1. SnSiO4 (I4_1md), +2.4% biaxial strain in the (001) plane: rigid-ion Morse (force field) energy relative to the unstrained cell 13.68 meV/atom, mean in-plane stress, positive in tension 8.518 GPa
2. strontium titanium oxide SrTiO3 (R3m), +0.75% biaxial strain in the (11-20) plane: GGA-PBE energy relative to the unstrained cell 0.958 meV/atom, mean in-plane stress, positive in tension 1.947 GPa